Simulation summary

r²SCAN+rVV10 predicts that C8H13NO5S (space group No. 36) has a mean atomic volume of 8.9 Å3/atom.

r²SCAN gives Ra3Hf2O7 (space group No. 139) a mean atomic volume of 16.6 Å3/atom.

r²SCAN predicts that BaGa2 (space group No. 74) has a mean atomic volume of 25.8 Å3/atom.

r²SCAN predicts that KP2TeO8 (space group P-3) has a mean atomic volume of 14.5 Å3/atom.

r²SCAN gives Y2Ni2Sn (space group No. 65) a mean atomic volume of 20.2 Å3/atom.

r²SCAN gives CaScPdPt (space group No. 216) a mean atomic volume of 19.1 Å3/atom.

r²SCAN predicts that Sr3Ir2Zn4 (space group No. 12) has a mean atomic volume of 23.4 Å3/atom.

r²SCAN predicts that Sr2RhZn3 (space group No. 25) has a mean atomic volume of 24.1 Å3/atom.

r²SCAN+U+rVV10 predicts that Cs2Cu2MnCl6 (space group C2/m) has a mean atomic volume of 26.0 Å3/atom.

r²SCAN predicts that MgRhCu2 (space group No. 119) has a mean atomic volume of 13.3 Å3/atom.

r²SCAN+rVV10 predicts that RbLiCdS2 (space group No. 119) has a mean atomic volume of 23.8 Å3/atom.

r²SCAN gives Cu4Zn2Ge (space group No. 65) a mean atomic volume of 13.4 Å3/atom.

r²SCAN predicts that Nb7Zn6 (space group No. 166) has a mean atomic volume of 15.9 Å3/atom.

r²SCAN gives LaCeH4 (space group No. 123) a mean atomic volume of 14.7 Å3/atom.

r²SCAN+U predicts that K3LiCr2Cl9 (space group No. 164) has a mean atomic volume of 23.7 Å3/atom.

r²SCAN gives SrPd2AsH (space group Cmcm) a mean atomic volume of 16.7 Å3/atom.